| crystal | symmetry | system | theory | remark | result |
|---|---|---|---|---|---|
| SrMg2SbBi | P3m1 | - | hybrid DFT (HSE06) | - | calculated smallest direct gap 1.580 eV |
| BiF6InV | P3, no. 143 | - | DFT (r2SCAN) | - | density 5.547 g/cm³; mean distance to the nearest neighbour 2.147 Å; lattice constant a 5.902 Å; mean distance from the Bi site to its 3 nearest neighbours 2.191 Å |
| Al2Ru3Sn | P-3m1, no. 164 | cell parameters taken from Fe3Al2Sn | DFT (r2SCAN) | without LO-TO splitting | highest zone-center phonon 340 cm⁻¹ |
| zinc-blende MnN | F-43m | - | hybrid DFT (HSE06) | - | volume 9 Å³ per atom |
| Ba3Lu2Se6 | I4/mmm | - | DFT (PBEsol) | - | electron effective mass 0.81 electron masses |
| O2Pd | P63mc, no. 186 | +1.5% biaxial strain parallel to (0001) | M06-SX | - | calculated band gap 3.0 eV |
| Ga2MgPt2Sc | P-3m1, no. 164 | - | DFT (r2SCAN) | - | formation energy -0.9 eV per atom |
| SSe | P1, no. 1 | +3% biaxial strain parallel to (010) | rVV10 | doubtful: it relaxed to a cell whose proportions differ from the given one's by over 8% | energy relative to the unstrained cell 7.658 meV/atom; mean in-plane stress, positive in tension 1.625 GPa |